Simulation summary

Task: estimate the DFT-r2SCAN result for V6Cr3Mn (#11).
Answer: mean Bader basin volume (V) 11.7 Å³, mean Bader basin volume (Cr) 13.9 Å³ and mean Bader basin volume (Mn) 14.8 Å³